Simulation summary

When an O atom (bonded to C, and to Hf of the surface; accepting an H bond from O) of intact adsorbed acetylacetone (enol) on hydroxylated monoclinic HfO2(-111), with 2.3 terminal OH, 2.3 bridging OH and 2.3 H2O per nm² (coverage 0.76 per nm²) is calculated with HSE06 ΔSCF on r²SCAN+rVV10 geometries (remark: its lab check passed, but had no case like this; at best metastable, as a reacted form is lower), the core-level O 1s binding energy (from the vacuum level of the adsorbate-free surface, calibrated to one measured line) is 537.40 eV and the core-level O 1s binding-energy shift (relative to the substrate's own line) is 2.67 eV. When a surface O atom (bonded to H and Si, and to Ni of the adsorbate; 0.3 Å below the adsorbate-free surface's top heavy atom) beside the adsorbed product of the step O-Ni(C5H5)* + H2S → O-Ni(SH)* + CpH (earlier: NiCp2 binds at O-H and loses Cp as CpH) on hydroxylated α-cristobalite SiO₂(101) (single silanols, 4.9 OH/nm²) (coverage 0.61 per nm²) is calculated with PBEsol ΔSCF on r²SCAN+rVV10 geometries (remark: its lab check passed, but had no case like this; the product may have lower forms), the core-level O 1s binding energy (from the vacuum level of the adsorbate-free surface, calibrated to one measured line) is 539.64 eV and the core-level O 1s binding-energy shift (relative to the substrate's own line) is 1.70 eV.